PET-OMat-S (machine-learned potential) predicts that PbMg5S6 in P3m1 has a formation energy of -1.22 eV/atom.